DFT results

1. bare anatase TiO2(101) slab, ordered monolayer of the carboxylic acid C12H22O2 (R-COOH → RCOO* + H*, R = undec-10-enyl, H* on a surface anion): rev-vdW-DF2 (remark: this kind of calculation missed its lab check) packing density with the lowest energy per molecule (out of 2.58, 3.45 and 5.17) 3.45 molecules/nm²